Within HSE06-D3(BJ)//r²SCAN+rVV10, the reaction [C4H10O3P]* + Ru(tmm)(CO)3 → [C4H10O3P]Ru(tmm)(CO)2* + CO (Ru(tmm)(CO)3 = tricarbonyl(trimethylenemethane)ruthenium) at a full inhibitor layer of butylphosphonic acid (bound by BuPO3H2 + OH* → PC4H10O3* + H2O; 3.3 per nm²), less one molecule per cell, on amorphous HfO2 with 6.7 OH/nm² (slab cell with a surface area of 1.19 nm²) (remark: not checked against measurements; one patch of a glass that a learned potential made; the separated products may be too high) is found to have a reaction energy from the separated reactants to the separated products of 0.73 eV. A Ga atom (neighbours O at 1.80, 1.85 and 1.96 Å; H at 1.56 Å; nearest metal Zn at 2.81 Å; 1.56 Å from the defect) at interstitial H (charge -1; as H on metal; nearest metals Ga at 1.6 Å, In at 2.5 Å, In at 2.5 Å, Zn at 2.6 Å and Ga at 2.6 Å) in amorphous InGaZnO4 with a low mass density of 5.53 g cm⁻³ was studied in r²SCAN ΔSCF (remark: not checked against measurements; a learned potential made the glass; usually not the lowest form at this charge; without the cell's charged background, about 0.2 eV higher per unit of positive charge), where its core-electron binding energy shift ΔCEBE of Ga 2p from the Ga mean in the defect-free film equals -0.43 eV. Within r²SCAN+rVV10//rev-vdW-DF2, the reaction CH* → C* + H* on Si-terminated TiSi(210) (axes b < c < a) (remark: not checked against measurements; the surface itself rearranges) is found to have a reaction energy relative to isolated adsorbed species, without coadsorbate interactions of 0.90 eV. Within HSE06-D3(BJ), the band of the O-H stretch of hydrogen-bonded OH bonded to Si (the higher in wavenumber of 2 such; 2 modes per cell) on amorphous SiO2 with 4.1 OH/nm² (A_cell = 1.5 nm²) (remark: not checked against measurements; one small patch, and a learned potential made the glass) is found to have an infrared band strength per cell for out-of-plane polarisation of 20 km/mol. gaseous POBr3⁺ (doublet, cation of: tribromooxophosphorus) was studied in ωB97X-D3(BJ), where its Hirshfeld partial charge on phosphorus equals 0.38 e, its Hirshfeld partial charge on oxygen equals -0.09 e, its least positive Hirshfeld charge at a single Br center equals 0.21 e, its most positive stockholder (Hirshfeld) charge of any Br atom equals 0.29 e, its P Hirshfeld spin population equals 0.02 and its O Hirshfeld spin population equals 0.67. the antimony–mercury neutral-atom pair in isolation (CM-frame energies, classical scattering off the repulsive wall of the lowest electronic state found) was studied in scalar-relativistic PBE0 (remark: not checked against measurements), where its transport cross section at 100 eV equals 5.86 Å², its transport cross section at 300 eV equals 3.89 Å², its transport cross section at 1000 eV equals 2.26 Å² and its transport cross section at 3000 eV equals 1.27 Å². Within r²SCAN, Cu at the fcc Ir Σ5 (310)[001] symmetric tilt GB (solute on the Ir site 2.3 Å away from the interface plane, boundary area of 0.94 nm² per solute atom) (remark: this method missed its lab check) is found to have a segregation energy relative to a substitutional site in bulk Ir (negative = favorable segregation) of 0.04 eV. Within optB88-vdW//rev-vdW-DF2, splitting of CH2CH* into co-products CH2* and CH* on the (10-11) face of ruthenium (remark: the same calculation in rev-vdW-DF2 missed its lab check) is found to have a forward barrier Ea,fwd, referenced to the adsorbed reactant of 0.76 eV.